Compound  Case  Method  Remark  Result
gaseous GeH(NH2)  name: amidohydridogermanium  r²SCAN-D4//ωB97X-D3(BJ)  not checked against measurements  IE_v 8.96 eV; adiabatic ionization energy 8.61 eV; electron affinity (adiabatic) 0.29 eV; vertical detachment energy (VDE) of the anion 0.53 eV
gaseous SbCl2(NEtMe)  -  PBE0-D3(BJ)  -  molecular dipole moment 3.52 D; HOMO level -6.92 eV; theoretical energy difference between the LUMO and the HOMO 5.45 eV; E_ZPVE 295.8 kJ mol⁻¹; standard molar entropy at 298 K 436 J/(mol K); strongest infrared absorption peak, harmonic wavenumber 3009 cm⁻¹